When trigonal Br6GeRbSb (No. 149) (-1% strain applied along the [0001] axis) is calculated with MS-B86bl, the calculated minimum direct band gap is 2.839 eV.
When hexagonal CaCdHN (No. 186) is calculated with HSE, the calculated minimum direct band gap is 2.301 eV.
We ran GGA-PBEsol on tetragonal ordered Cs0.5Li0.5Cl (No. 129) and found that its calculated minimum direct band gap is 5.389 eV.
We ran HISS+SOC on ZnO (R3m) and found that its calculated minimum direct band gap is 3.412 eV. Experiment gives ZnO (P63mc) a band gap of 3.44 eV (0 K, direct).